DFT results

Mg12AuIn3 (P4/mmm), neutral Mg vacancy (site 5 of 5), 32-atom cell
functional: optB88-vdW
remark: doubtful
DOS within ~0.4 eV of E_F: 0.445 states/eV per atom

monoclinic Ge₃S₂I₂ (C2/m)
functional: rVV10
lowest optical-branch frequency at the BZ center (negative for an imaginary mode): -83.22 cm⁻¹